DFT results

RuSi (Pm-3m), Mo diffusion by exchange with a vacancy, substituting for Si, as a complex with a vacant Si site by PBEsol on r2SCAN geometries (remark: not checked against measurements) -> vacancy–solute binding energy, positive for attraction 0.21 eV